compound & functional & remark & binding energy of the free neutral atom to the sheet (positive if bound) [eV] \\
\hline
single Ru atom adsorbed on a suspended 2H-MoTe2 monolayer & rev-vdW-DF2 & the same atoms are lower as another defect; not checked against measurements & 3.03 \\